Calculated properties

Crystal & Case & Theory & Remark & E$_m$(ΔV/V$_0$ = -1.5%, hydrostatic strain) [eV] & E$_m$(ΔV/V$_0$ = +1.5%, hydrostatic strain) [eV] & Activation energy for migration under +2% biaxial strain in the (001) plane [eV] & Migration energy at -1% strain under uniaxial stress along [100] [eV] & Migration energy at +1% strain under uniaxial stress along [100] [eV] \\
\hline
sinoite (disilicon dinitride oxide) & Cr$_{\mathrm{i}}$ migration, path: the lowest for long-range travel along one line, charge +2 & r²SCAN & a rival form or path lies close; the supercell may bias an open shell's anisotropy; not checked against measurements & 0.315 & 0.305 & 0.260 & 0.311 & 0.293 \\